Simulation summary

According to DFT (PBEsol), ordered Mg0.8Zn0.2O [Immm, no. 71] has a bulk modulus B of 166 GPa. According to vdW-DF-C09, NiAu2In [P4/mmm] has an average volume per atom of 16.4 Å³/atom.